Computed values

We ran r2SCAN on the Zn<sub>8</sub>Cu<sub>9</sub>Ca<sub>2</sub>(10-11) surface (R-3m) and found that its work function is 3.66 eV.
We ran r2SCAN on the PdFe<sub>3</sub>As<sub>8</sub>(110) surface (P2/m) and found that its work function is 5.02 eV.
We ran r2SCAN on the (110) surface of Ni2B (Fm-3m) (no spin) and found that its work function is 4.99 eV.
We ran r2SCAN+rVV10 on the Sn<sub>23</sub>Hg<sub>4</sub>(100) surface (I-43m) and found that its work function is 4.48 eV.